First-principles data

1. Cu4Al3 (R3m, rhombohedral), (11-20) facet, film thickness 6.8 Å: HISS calculated VBM–CBM gap 0.00 eV; vs lab value: bulk Cu4Al3 (monoclinic): band gap 0 eV (metallic, no gap)
2. La2TiN2Te2 (I4/mmm): HSE06 calculated VBM–CBM gap 0.50 eV
3. ScIn3AlN5 (Imm2, orthorhombic), (100) facet, film thickness 6.9 Å: HSE06 calculated VBM–CBM gap 1.43 eV
4. MgCN2 (I-42d), (110) surface, 12.6 Å film: HISS (remark: doubtful: the cells may differ in a second way, such as a distortion that only some of them made, so their differences needn't come from the stated change) calculated VBM–CBM gap 5.97 eV